First-principles data

Q: What does the RPA on a reaction (on r²SCAN's orbitals) give for Ca4Mg3H14 (space group P-62m)?
A: The RPA decomposition energy per H2 released is 0.82 eV per molecule.